DFT results

Calculations on orthorhombic ordered Hg0.25Zn0.75Te in Pmm2 with PBEsol yield an elastic Debye temperature θD of 196.4 K.
Calculations on RbAgGaF6 in C2 with PBEsol yield a frequency of the lowest Γ-point optical mode (negative values denote imaginary frequencies) of 47.10 cm⁻¹.
Calculations on orthorhombic ordered Ba1.5Sr0.5Au3 in Amm2 with PBEsol yield a mean atomic volume of 28.6 Å3/atom.
Calculations on a neutral Zn vacancy in ZnTe in R-3m (28-atom cell, Te-rich) with LDA (remark: doubtful: it includes the strain energy of another functional's geometry) yield an E_f of 1.02 eV.